- CaNi3O6 [P63/m]: r2SCAN+U area-weighted mean surface energy from the Wulff construction 1.08 J m⁻², Wulff shape flatness 1, particle sphericity from the Wulff construction 0.94, nanoparticle formation energy (size 5 nm) -1.316 eV/atom
- rhombohedral GeS [R3m]: HSE06 theoretical bandgap energy 0.6 eV [observed: GeS (B16, Pnma): band gap 1.77 eV]
- tetragonal Cu4NiIn3Te8 [P-4]: r²SCAN B0 51 GPa
- triclinic Ni17Rh2O20 [P-1]: r2SCAN+U average volume per atom 9 A^3/atom
- tetragonal SnGe9(105) slab [I-4m2]: r2SCAN+rVV10 E_surf 1.2 J m⁻²
- monoclinic SrCaLaCu2ZnSi3(132) slab [C2/m]: r²SCAN work function Φ 3.5 eV
- Ba2Ti3VAs4O2 [Cmmm]: r²SCAN B0 82 GPa
- tetragonal Cu2MgSiTe4 [I-42m]: the study of doping limits (r2SCAN, against HSE06's band edges) VBM-referenced Fermi energy at the hole-doping limit -0.05 eV, n-type doping limit below the CBM 0.96 eV